First-principles data

Compound & Space group & Case & Method & Result & experimental value \\
\hline
CdAs(010) & Pbca & 11.7 Å thick film & PW91 & electron affinity 4.17 eV & - \\
Ga₃AlN₄ & Pm & - & GW (G0W0@PBE) & computed band gap 3.40 eV & Al0.25Ga0.75N (alloy): optical gap 4.2 eV (film, nanostructure, 10 K, approximate absorption edge, waveguide layer in GaN quantum dot heterostructure, photoluminescence excitation) \\
IrCo₃Si₄ & R3 & neutral vacancy on the Co sublattice (VCo), 32-atom host supercell, chemical potentials taken from the elemental phases & PET-OMat-S (machine-learned potential) & defect formation energy 1.20 eV & - \\
nevskite (BiSe) & - & neutral vacancy on the Bi sublattice (VBi) (site 3 of 3), 36-atom supercell, Bi-rich conditions & PBE+D3(BJ) & defect formation energy 2.33 eV & - \\